{"compound": "GaAlNP", "space_group": "P3m1", "system": "(11-20)-oriented surface, film thickness 8.7 Å", "method": "PBE+D3", "EA [eV]": 4.1}
{"compound": "WIrO4", "space_group": "P21/c", "method": "PBE", "B0 [GPa]": 242}
{"compound": "HfTi2N3", "space_group": "Immm", "system": "(001) surface, 18.3 Å film", "method": "SevenNet-l3i5 (machine-learned potential)", "surface energy γ [J/m^2]": 2.4}
{"compound": "Ge4Te3S", "space_group": "Pm-3m", "method": "RPBE", "remark": "doubtful: the cell and its end members may not have kept one structure", "excess enthalpy over a mechanical mixture of Fm-3m GeS and Fm-3m GeTe [meV/atom]": 63.95}
{"compound": "face-centered cubic rhodium metal", "system": "Cd_Rh, sublattice concentration 1/27", "method": "PBEsol", "lattice parameter a [Å]": 3.799, "average bond length at the dopant site (12 nearest neighbors) [Å]": 2.724, "relative change in volume per atom [%]": 1.302}
{"compound": "tetragonal PbTiO3", "space_group": "P4mm", "system": "Cl substituting for O (next to 1 Ti), 8.33% Cl", "method": "PBEsol", "remark": "doubtful: the moment doesn't fit the electron count, so bands are partly filled on this k-mesh", "total spin magnetic moment of the cell [Bohr magnetons]": 0.875, "maximum spin magnetic moment on a single atom [Bohr magnetons]": 0.403}
{"compound": "LaGaAl intermetallic", "system": "(100) surface slab, roughly 13 angstroms thick, using the ordered phase's crystallographic axes, outermost aluminum atoms replaced by tin", "method": "vdW-DF-C09", "mean density of states in a window of roughly ±0.2 eV centred on EF [states/eV per atom]": 0.906}
{"compound": "TiInO3 (titanium indium oxide)", "space_group": "R3c", "method": "PBEsol", "average volume per atom [Å3/atom]": 11}